| crystal | system | functional | remark | net Bader charge of the tantalum atom in the ground state [e] | q_Bader(Ta) with the core hole (hole charge included) [e] | range of initial-state Ta 4f7/2 core-level shifts among like atoms (max − min) [eV] |
|---|---|---|---|---|---|---|
| distorted, bare (100) slab of cubic TaN | surface Ta atom (bonded to 5 N, and to I of the adsorbate; 0.6 Å below the adsorbate-free surface's top heavy atom; one of 2 alike) beside reacted SiH2I2 (split into H2ISi (on Ta) and I (on Ta)), at a coverage of 0.65/nm² | r²SCAN on r²SCAN+rVV10 geometries | the thin slab distorts; the surface is metastable, as it has a lower form; other products may be lower | 1.84 | 1.33 | 0.08 |